Calculated properties

Task: estimate the r2SCAN+rVV10 result for ML gallium telluride supported on Nb2CS2.
Answer: unrelaxed work of separation 0.272 J/m², spacing 3.45 Å, work function of the contact 5.94 eV and change of vacuum level on adding the sheet -0.678 eV